Task: estimate the SOGGA11 result for monoclinic AuC₆Cu₂Na₃ [C2/m] (remark: doubtful).
Answer: hole effective mass mh* harmonically averaged over directions 2.891 mₑ

Task: estimate the DFT (PBEsol) result for tetragonal ordered Sc₀.₂Al₀.₈N [I-4m2] (remark: doubtful).
Answer: hole effective mass mh* harmonically averaged over directions 1.300 mₑ

Q: What does DFT (r2SCAN) give for Ba4TeSe3 [R-3m]?
A: The hole effective mass mh* harmonically averaged over directions is 0.677 mₑ.

Task: estimate the DFT (PBEsol) result for orthorhombic AlB₂Ga₂P₅ [Imm2] (remark: doubtful: the gap is so narrow that the bands may be inverted).
Answer: hole effective mass mh* harmonically averaged over directions 0.413 mₑ

Task: estimate the DFT (r2SCAN) result for rhombohedral PdSeSr₂ [R-3m] (remark: doubtful).
Answer: hole effective mass mh* harmonically averaged over directions 0.305 mₑ

Q: What does DFT-LDA give for cubic Fr₂I₆KLu [Fm-3m] (remark: doubtful)?
A: The hole effective mass mh* harmonically averaged over directions is 1.007 mₑ.

Task: estimate the mTASK result for tetragonal Ag₂AlBSe₄ [I-4].
Answer: hole effective mass mh* harmonically averaged over directions 0.838 mₑ

Task: estimate the MS1 result for cubic HgPb₃S₄ [P-43m] (remark: doubtful: the gap is so narrow that the bands may be inverted).
Answer: hole effective mass mh* harmonically averaged over directions 0.867 mₑ

Task: estimate the DFT (PBEsol) result for cubic GaMg₄NbO₈ [F-43m].
Answer: hole effective mass mh* harmonically averaged over directions 0.994 mₑ, Voigt–Reuss–Hill shear modulus 77.10 GPa, E_VRH 198.2 GPa, second-order elastic constant C11 231.7 GPa and second-order elastic constant C12 114.5 GPa

Task: estimate the GLLB-SC result for monoclinic Cd₂SeTe₅Zn₄ [Cm].
Answer: hole effective mass mh* harmonically averaged over directions 0.240 mₑ

Task: estimate the hybrid DFT (HSE06) result for K2Lu4TaNbO12 [Cm] (remark: doubtful).
Answer: hole effective mass mh* harmonically averaged over directions 1.903 mₑ

Task: estimate the hybrid DFT (HSE06) result for tetragonal N₄Sc₂SnZn [I-4] (remark: doubtful).
Answer: hole effective mass mh* harmonically averaged over directions 2.219 mₑ

Task: estimate the DFT (PBEsol) result for BaLuAgSe3 [Cmcm].
Answer: hole effective mass mh* harmonically averaged over directions 0.360 mₑ, Voigt–Reuss–Hill shear modulus 27.13 GPa, E_VRH 69.14 GPa, VRH Poisson's ratio 0.274 and longitudinal wave speed cL in a polycrystal 3.485 km s⁻¹

Task: estimate the DFT (r2SCAN) result for rhombohedral AuRb₃SSe [R3c] (remark: doubtful).
Answer: hole effective mass mh* harmonically averaged over directions 4.785 mₑ

Q: What does DFT (r2SCAN) give for rhombohedral AuBa₂P [R3m] (remark: doubtful)?
A: The hole effective mass mh* harmonically averaged over directions is 4.564 mₑ.

Q: What does DFT (r2SCAN) give for triclinic F₆HHfIn [P1] (remark: doubtful)?
A: The hole effective mass mh* harmonically averaged over directions is 6.590 mₑ.

Q: What does HLE16 give for rhombohedral AgAsBa₂ [R-3m] (remark: doubtful)?
A: The hole effective mass mh* harmonically averaged over directions is 1.348 mₑ.

Q: What does DFT-LDA give for orthorhombic BiO₈SbSc₂ [Cmmm]?
A: The hole effective mass mh* harmonically averaged over directions is 1.581 mₑ.

Task: estimate the DFT (r2SCAN) result for orthorhombic NP₅Rb₂ [Fmmm].
Answer: hole effective mass mh* harmonically averaged over directions 0.469 mₑ and frequency of the highest optical mode at Γ in the computed cell 1303 cm⁻¹

Q: What does hybrid DFT (HSE06) give for orthorhombic AgAuC₂N₂S₂ [Pmn2₁] (remark: doubtful)?
A: The hole effective mass mh* harmonically averaged over directions is 0.520 mₑ.

Q: What does DFT-LDA give for CdAlInSeTe3 [P1]?
A: The hole effective mass mh* harmonically averaged over directions is 0.252 mₑ and the enthalpy of mixing ΔH_mix from the P1 end members CdAl₂SeTe₃ and CdIn₂SeTe₃ is -3.038 meV/atom.

Q: What does DFT (PBEsol) give for monoclinic CuInMgTe₃ [Cm]?
A: The hole effective mass mh* harmonically averaged over directions is 0.198 mₑ, the Voigt–Reuss–Hill shear modulus is 16.51 GPa, the E_VRH is 44.11 GPa, the VRH Poisson's ratio is 0.336, the longitudinal wave speed cL in a polycrystal is 3.566 km s⁻¹ and the transverse elastic wave velocity in the polycrystal is 1.772 km s⁻¹.

Q: What does AM05 give for monoclinic ordered ScTa₀.₅Nb₀.₅O₄ [P2] (remark: doubtful)?
A: The hole effective mass mh* harmonically averaged over directions is 2.754 mₑ.

Task: estimate the DFT (PBEsol) result for tetragonal ordered KLiSe₀.₂₅S₀.₇₅ [I4mm] (remark: doubtful).
Answer: hole effective mass mh* harmonically averaged over directions 1.063 mₑ

Task: estimate the DFT (r2SCAN) result for tetragonal CaGeSe₄Tl₂ [I-42m].
Answer: hole effective mass mh* harmonically averaged over directions 0.524 mₑ

Q: What does DFT (r2SCAN) give for monoclinic ClLaPbS₂ [P2₁/m] (remark: doubtful)?
A: The hole effective mass mh* harmonically averaged over directions is 1.874 mₑ.

Q: What does TASK give for trigonal HgMg₂Te₆Zn₃ [P3m1]?
A: The hole effective mass mh* harmonically averaged over directions is 0.352 mₑ.

Q: What does DFT (PBEsol) give for tetragonal GeRb₂Te₄Zn [I-42m]?
A: The hole effective mass mh* harmonically averaged over directions is 0.642 mₑ, the Voigt–Reuss–Hill shear modulus is 9.64 GPa, the E_VRH is 24.78 GPa, the second-order elastic constant C11 is 32.51 GPa and the second-order elastic constant C12 is 12.65 GPa.

Task: estimate the r²SCAN+D3(BJ)-ATM result for tetragonal Ga₄LuN₅ [I4/m].
Answer: hole effective mass mh* harmonically averaged over directions 0.454 mₑ

Task: estimate the DFT (PBEsol) result for monoclinic ordered Ba₂.₅Sr₀.₅OS₂ [C2/m].
Answer: hole effective mass mh* harmonically averaged over directions 0.630 mₑ, Voigt–Reuss–Hill shear modulus 24.64 GPa, E_VRH 64.01 GPa, frequency of the highest optical mode at Γ in the computed cell 299.4 cm⁻¹, enthalpy of mixing ΔH_mix from the P-3m1 end members Ba₃OS₂ and Sr₃OS₂ -0.174 meV/atom and VRH Poisson's ratio 0.299

Task: estimate the r²SCAN+rVV10 result for Ga4AlSb5 [R3m].
Answer: hole effective mass mh* harmonically averaged over directions 0.079 mₑ

Task: estimate the WC result for CdZn3O4 [Amm2] (remark: doubtful: the gap is so narrow that the bands may be inverted).
Answer: hole effective mass mh* harmonically averaged over directions 0.203 mₑ